Computed values

| compound | space group | case | method | remark | result |
|---|---|---|---|---|---|
| amorphous HfO2 on amorphous InGa3Zn2O8 | - | O atom (bonded to 1 H at 0.97 Å and 1 Ga at 1.88 Å with an angle of 107°; bonded to the added H; 6.2 Å into the amorphous InGa3Zn2O8 from the interface) at an O vacancy with added 2 H (charge +4; 6.2 Å into the amorphous InGa3Zn2O8 from the interface) in a stack | HSE06 ΔSCF | atoms' shifts narrowly missed their lab check; one small model of the interface; includes a wider rearrangement of the stack; atoms move off their sites; the passivant doesn't stay bonded at the defect | core-level O 1s binding-energy shift (relative to the mean line inside the amorphous InGa3Zn2O8 without the defect) 1.26 eV |
| Ir1 Si1 | Pnma | interstitial Cl (Cl_i), most stable site, Cl next to 1 Si and 3 Ir, host Si displaced off the lattice sites | r2SCAN | - | shortest Cl-Si distance 2.11 Å; shortest Cl-Ir distance 2.26 Å; distance of Cl from the nearest ideal Si site (a vacated one) 1.25 Å |
| m-ZrO2 | - | F on the O site complexed with Ca on the Zr site (F_O–Ca_Zr), charge 0, spin 1/2, on the O site with 3 Zr at a mean 2.09 Å, about C1 symmetry, nucleus: Zr with 7 O at 1.99 to 2.35 Å, 2.14 Å from the atom with the most spin | PBEsol on HSE06 geometries | this charge is never the stable one | quadrupole coupling eQVzz/h of ⁹¹Zr -40.1 MHz; net spin on the atom (in its Voronoi cell) -0.009 electrons |
| the reaction Hf(HI)(NH)I3* → Hf(NH)I3* + HI* on Hf/N-terminated HfN(100) | - | - | harmonic transition-state theory on RPBE//rev-vdW-DF2 | freeing the products takes more than this barrier; a reactant or product has no intact minimum | log10 of the forward rate constant in s⁻¹ (200 °C) 12.2; log10 of the forward rate constant in s⁻¹ (300 °C) 12.3; log10 of the forward rate constant in s⁻¹ (400 °C) 12.3 |
| wurtzite GaN with 25% Sr and 25% Hf on the cation sublattice | - | stress-free, one quasi-random Ga24Sr12Hf12N48 cell, uniform polarization reversal through the layered hexagonal structure | r2SCAN | not checked against measurements | switching barrier 200.2 meV per formula unit; energy of the reversed state relative to the start, with the dopants left in place -4.9 meV per formula unit; spontaneous polarization (half the charge switched along c) 99.7 μC/cm² |
| adsorbed atomic Cl on Al-terminated Al3Ti(110) precovered with Al(CH3) at 5.7 × 10¹⁴ cm⁻² | - | 1.4 nm² cell | rev-vdW-DF2 | an adsorbed state may be short-lived; the layer has a lower arrangement that the search missed; the search may have missed a lower arrangement of the layer | shortest bond from adsorbate Cl to surface Al 2.38 Å |
| a-In–Ga–Zn–O with cation ratio In:Ga:Zn = 4:1:1 | - | In atom (bonded to 5 O; 2.64 Å from the defect) at an O vacancy holding two H (charge +2; as one H on metal and a hydroxyl; the missing O was bonded to 3 In; nearest metals In at 2.1 Å, In at 2.1 Å, In at 2.2 Å, In at 3.0 Å and In at 3.5 Å) | r2SCAN | such values missed their lab check, which had only other elements; a learned potential made the glass; the structure isn't a minimum in HSE06 | quadrupole coupling C_Q of ¹¹⁵In 241 MHz; field-gradient asymmetry η 0.89 |
| sapphire (Al2O3) | - | W on the Al site (W_Al), net spin 1 μB at charge -2 and 0 μB at charge -3 | HISS | one charge is never the lowest (negative U); a lower state was found | mass-weighted displacement ΔQ between the charge states (-2/-3) 4.77 amu^½ Å; largest displacement of an atom between the charge states (-2/-3) 0.64 Å |